Calculated properties

Calculations on the (100) surface of Ti5WGe2Si2 (Cmmm) (3.5 Å film) with rev-vdW-DF2 yield an average DOS within approximately ±0.2 eV of the Fermi level of 1.369 states/eV per atom.

With GAM, we obtain for the (11-20) surface of GaAl3N2P2 (P3m1) (8.7 Å film) an electron affinity of 3.8 eV.

With BLYP, we obtain for chlorine at the carbon position in antifluorite dimagnesium carbide (1 out of 16) (remark: doubtful: it includes the strain energy of another functional's geometry) an energy of substitution of 2.5 eV.

Calculations on TiRuFeAl(110) (F-43m, no. 216) (d_slab = 6.3 Å) with PBEsol+DMFT yield a largest persistent d-electron local moment in the paramagnet of 1.212 Bohr magnetons, a maximum short-time (τ = 0) d-shell moment of 2.076 Bohr magnetons and a quasiparticle mass enhancement 1/Z of 1.986.